Compound; Space group; Case; Method; Remark; Result
Na2AgAuF8; Fmmm; -; DFT-LDA; -; "transverse speed of sound in a polycrystal 2.106 km/s; elastic Debye temperature 302.6 K"
BeSiAs2; Pna21; -; GLLB-SC; -; mean electron effective mass 0.34 m_e
Sc2Co4BCSi2; Amm2; -; DFT (r2SCAN); -; mean distance from C to its 5 nearest neighbours 2.039 Å
CoIrPt8; P4/m, #83; -; rVV10; -; net magnetic moment 0.4 μB/atom
SrBeSi2As4; I-4, #82; -; hybrid DFT (HSE06); -; calculated band gap 0.6 eV
HfRuFeAl; F-43m, #216; -; DFT (PBEsol); -; lowest optical phonon at the zone centre (negative if imaginary) 195.6 cm⁻¹
ordered Sn0.25Si0.25Ge0.5; Pmm2, #25; [100] axis strained uniaxially by -1.6%; GFN1-xTB (tight binding); -; "energy relative to the unstrained cell 1.562 meV/atom; uniaxial stress, positive in tension -1.188 GPa"
Cd6S2TeSe3; Cm, #8; -; DFT (r2SCAN); doubtful; "mean electronic relative permittivity 6.493; long-wavelength refractive index (mean over directions) 2.548"